| Compound | Case | Method | Remark | Rh 3d5/2 binding energy (referenced to the Fermi level, calibrated to one measured line) [eV] | Rh 3d5/2 core-level shift with respect to the substrate line [eV] | Rh 3d5/2 BE shift from the substrate line (initial-state part only) [eV] | Final-state component of the Rh 3d5/2 CLS (referenced to the substrate line) [eV] |
|---|---|---|---|---|---|---|---|
| adsorbate-free Rh(111) | surface Rh atom (bonded to 9 Rh, and to Ru of the adsorbate; level with the adsorbate-free surface's top heavy atom; one of 3 alike) beside intact adsorbed RuCp2, surface concentration Γ = 1.01 nm⁻² | r2SCAN ΔSCF on r2SCAN+rVV10 geometries | its lab check passed, but had no case like this; partly dissociated, with a bond stretched by over 18%; at best metastable, as a reacted form is lower | 307.04 | -0.18 | -0.24 | 0.06 |